| compound | space group | system | theory | remark | result |
|---|---|---|---|---|---|
| monoclinic IGZO | P2/m | O-O pair (O(i)–O(i)), ordered Ga and Zn rows, Q = -2, site: O, coordination: 2 × Ga (d = 1.89–1.90 Å) + 2 × Zn (d = 1.99–2.34 Å) | DFT-r2SCAN | - | Bader effective charge of an individual O atom at a distance of 2.7 Å from the defect center -1.30 e; Bader effective charge of an individual Zn atom at a distance of 2.7 Å from the defect center 1.37 e; Bader effective charge of an individual O atom at a distance of 2.9 Å from the defect center -1.31 e; mean Bader charge on 2 O atoms at 3.0 Å from the defect centre -1.29 e; Bader effective charge of an individual Zn atom at a distance of 3.0 Å from the defect center 1.35 e; Bader effective charge of an individual O atom at a distance of 3.1 Å from the defect center -1.31 e |
| wurtzite ZnO with 33.3% Mg on the cation sublattice | - | film orientation (0001), +1% biaxial strain, Zn32Mg16O48 simulation cell, one quasi-random structure | DFT (LDA) | not checked against measurements | static dielectric constant perpendicular to c at fixed strain 7.69; c-axis static dielectric constant, strain-clamped 8.80 |
| an interstitial O2 molecule in amorphous In-Ga-Zn oxide (In:Ga:Zn = 1:3:6) | - | mean over sites beside voids | DFT-r2SCAN | a learned potential made the glass; not checked against measurements, and a related check on crystals missed | charge-state transition level (0/2-) under the CBM 0.50 eV; charge-state transition level (0/-) under the CBM 0.50 eV; charge-state transition level (-/2-) under the CBM 0.49 eV |
| gaseous SnMe3(CH2tBu) | - | name: trimethyl(neopentyl)tin | ωB97X-D3(BJ) | - | shortest centre–ligand Sn–C bond distance 2.137 Å; longest center-to-ligand Sn–C distance 2.146 Å; smallest angle subtended at tin by two bonded carbon atoms 107 °; widest angle at tin between two Sn–C bonds 115 ° |